First-principles data

| formula | symmetry | system | method | remark | result |
|---|---|---|---|---|---|
| amorphous 4:1:1 indium-gallium-zinc oxide | - | O atom (neighbours Ga at 1.81 Å (which has 4 O), Ga at 1.87 Å (4 O), Zn at 1.95 Å (4 O)), non-defective cell, melt-quench realization 2, spectrum broadened by 1 eV, photon energies calibrated using the experimental ZnO peak | r²SCAN with a full core hole | not checked against measurements; a learned potential made the glass | O K-edge peak absorption cross section (single peak) 1.41 Mb |
| clean TiN(100) | - | ordered monolayer of the carboxylic acid C5H10O2 (R-COOH → RCOO* + ½ H2, R = butyl), grafting density 3.2 molecules/nm², 2 per simulation cell | optB88-vdW on rev-vdW-DF2 geometries | not checked against measurements | average reaction energy per adsorbate (uncoated surface and gas as reference, negative = favourable) -2.86 eV |
| gas-phase reaction SiCl3(OCH2CF3) → SiCl3 + OCH2CF3 | - | - | PBE0-D3(BJ) | not checked against measurements | bond-breaking enthalpy at 298 K 456.1 kJ mol⁻¹; reaction entropy ΔS_r (298 K, 1 bar) 190 J/(mol K) |
| gas-phase dissociative electron attachment e⁻ + n-C3F7OCH3 → C2F5⁻ + CH3OCF2 | - | parent molecule: heptafluoropropyl methyl ether | ωB97M-V//ωB97X-D3(BJ) | not checked against measurements | thermodynamic threshold (T = 0 K) 2.04 eV |
| perovskite modification of BaTiO3 | - | (001) film clamped to the lattice of SrVO3, space group P4mm, pseudocubic axes a ≤ b, single domain at 0 K and fixed strain | DFT-LDA | the same calculation in r2SCAN+rVV10 missed its lab check; the cell is polar, so this may be a frozen ferroelectric's response | ΔD/(ε_0 ΔE) normal to the film between E = ±1 MV/cm 18.2; induced out-of-plane polarisation at a field of 1 MV/cm, in the stiffer sense 1.52 μC/cm²; stored energy density at an out-of-plane field of 1 MV/cm in the stiffer direction 0.75 J/cm³ |
| wurtzite AlN with Be on 16.7% of the cation sites and Si on 16.7% of the cation sites | - | stress-free, one quasi-random Al32Be8Si8N48 cell | r²SCAN+rVV10 | not checked against measurements | unit-cell edge length a 3.038 Å; cell parameter c 4.872 Å |
| α-cristobalite SiO2(101) with 4.9 single silanols per nm² | - | band of the rock of CH3 bonded to N (mixed with the bend of OH bonded to Si; umbrella of CH3 bonded to Si; the highest in wavenumber of 4 such; one mode per cell) at the reacting site after the step O-H* + SiMe2(NMe2)2 → O-SiMe2(NMe2)* + HNMe2, 1.6 nm² cell | DFT (PBEsol) | not checked against measurements; the product may have lower forms | I_IR per cell (E ⊥ surface) 0.0 km/mol |
| La3AlC | Pm-3m | r2SCAN structure | r²SCAN + Boltzmann transport with a constant relaxation time | this method missed its lab check on Hall coefficients for a constant mean free path | weak-field ordinary Hall coefficient at 295 K 9.55 ×10⁻¹⁰ m³/C |